Q: What does HSE06+D3 give for PbBrI (R-3m) (remark: without LO-TO splitting)?
A: The highest phonon wavenumber at q = 0 (without LO–TO splitting) is 132 1/cm.

Q: What does DFT-PBEsol give for tetragonal NbYO₄ (I4₁/a) (remark: without LO-TO splitting)?
A: The highest phonon wavenumber at q = 0 (without LO–TO splitting) is 785 1/cm.
Experimentally, NbYO4 (M fergusonite (monoclinic), C2/c) has a highest zone-centre phonon of 832 cm⁻¹ (Raman-active modes only, Raman spectroscopy).

Q: What does DFT (r2SCAN) give for monoclinic Ca₄TeSI₂ (P2/m) (remark: without LO-TO splitting)?
A: The highest phonon wavenumber at q = 0 (without LO–TO splitting) is 263 1/cm.

Q: What does DFT-PBEsol give for tetragonal TiTlAuAg₂S₄ (P4̄2m) (remark: without LO-TO splitting)?
A: The highest phonon wavenumber at q = 0 (without LO–TO splitting) is 394 1/cm.

Q: What does DFT-PBEsol give for BeCd2Te3 (P3m1) (+2.4% biaxial strain in the (0001) plane, other dimensions held) (remark: without LO-TO splitting)?
A: The highest phonon wavenumber at q = 0 (without LO–TO splitting) is 460 1/cm.

Q: What does DFT-PBEsol give for monoclinic AlPO₄ (P2₁) (remark: without LO-TO splitting)?
A: The highest phonon wavenumber at q = 0 (without LO–TO splitting) is 1242 1/cm.

Task: estimate the optB88-vdW result for Hf2Sn (Cmmm) (remark: without LO-TO splitting).
Answer: highest phonon wavenumber at q = 0 (without LO–TO splitting) 164 1/cm

Task: estimate the PET-OMat-S (machine-learned potential) result for trigonal Ce₂N₂Te (P3̄m1) (remark: without LO-TO splitting).
Answer: highest phonon wavenumber at q = 0 (without LO–TO splitting) 439 1/cm